Calculated properties

| compound | space group | theory | remark | bulk over shear modulus | longitudinal sound speed [km/s] | transverse sound speed [km/s] | mean sound speed [km/s] | Debye temperature [K] | minimum lattice thermal conductivity [W/(m K)] |
|---|---|---|---|---|---|---|---|---|---|
| monoclinic Zr2Nb4Al3C3 | C2/c, monoclinic | r²SCAN | metallic, and in good metals electrons carry most of the heat | 1.54 | 7.14 | 4.21 | 4.67 | 560 | 1.4 |